First-principles data

Calculations on rhombohedral ordered GaP0.2As0.8 (R3m) (under biaxial strain of +1.5% in the (0001) plane, other dimensions fixed) with r2SCAN meta-GGA yield a computed smallest direct gap of 0.902 eV. Measurements on GaP0.2As0.8 (alloy, F-43m) find a band gap of 1.67 eV (polycrystal, 1e+17 carriers per cm³, 300 K, direct, electroreflectance).
With SevenNet-l3i5 (machine-learned potential), we obtain for HfSiC2 (P63mc) (remark: without LO-TO splitting) a highest zone-center phonon of 782 cm-1.
Calculations on rhombohedral ordered Cd0.125Zn0.875Te (R3m) (+2% isotropic strain within the (0001) plane) with GGA-PBE yield a strain normal to the (0001) plane of -1.139 %.
Calculations on trigonal GeCd2Zn5O8 (P3m1) with GGA-PBEsol yield a density of 5.906 g/cm³, a mean distance to the nearest neighbour of 2.015 Å, a lattice constant a of 3.312 Å, a lattice constant c of 22.27 Å and a mean distance from the Ge site to its 4 nearest neighbours of 2.173 Å.
With r2SCAN meta-GGA, we obtain for orthorhombic CuAlSiSe4 (Ama2) (remark: doubtful) a density of states within about 0.4 eV of the Fermi level of 0.262 states/eV per atom.
Calculations on a sheet of WMoS4 (-1% biaxial strain in its plane) with GGA-PBEsol yield a computed smallest direct gap of 1.800 eV.
Calculations on monoclinic ordered Ge0.5Si2.5N4 (Pm) (+0.75% isotropic strain within the (001) plane) with GGA-PBE yield an electron effective mass of 0.46 m_e.
With GGA-PBE, we obtain for In3Al2BN6 (P31m) (remark: doubtful) a static dielectric constant of 13.8.
With HSE06@PBE, we obtain for rhombohedral ordered Sn1.5Ge1.5N4 (R3) (-0.8% isotropic strain within the (0001) plane) a computed band gap of 1.93 eV.
With GGA-PBEsol, we obtain for Pd2NiB3 (Cmcm) (+3% uniaxial strain along [010]) a longest distance from B to its first shell of neighbours of 1.813 Å and a mean transverse strain of -1.138 %.
With AM05, we obtain for YCrO3 (Pnma) (spins alternating (001) planes) a largest spin moment on one atom of 2.556 μB. Experiment gives YCrO3 (Pnma) an ordered moment of 2.96 μB (for Cr, 4.2 K).
With GGA-PBE, we obtain for hexagonal K6HgTe4 (P6_3mc) a computed band gap of 1.32 eV.